wurtzite GaN [P63mc], Sn on Ga's site next to Zn on Ga's site, charge 0 by r²SCAN => Bader charge on a single Ga atom at 4.0 Å from the defect centre 1.62 e, q_Bader(Ga) averaged over 2 atoms 4.2 Å from the defect center 1.62 e, Bader charge on a single Ga atom at 4.5 Å from the defect centre 1.62 e, Bader charge on a single Ga atom at 4.6 Å from the defect centre 1.62 e, Bader charge on a single N atom at 4.6 Å from the defect centre -1.62 e